Compound & Symmetry & System & Method & Result \\
\hline
HfO8Si2Zr & Cm, no. 8 & substitutional vanadium impurity at the silicon site (site 2 of 2), dopant: V, 12.5% & HSE06 hybrid DFT & theoretical gap between the highest occupied and lowest unoccupied levels 3.398 eV; net spin magnetic moment per cell 1 μB; highest spin moment of any atom 0.980 μB \\
PdPtSi2 & Pmn21, no. 31 & - & MACE-MPA-0 (machine-learned potential) & G_H 64.80 GPa; VRH Young's modulus 171.9 GPa; VRH Poisson's ratio 0.327; isotropic aggregate V_P 5.036 km/s; transverse acoustic velocity v_T in polycrystalline form 2.554 km/s; elastic Debye temperature θ_D 346.0 K \\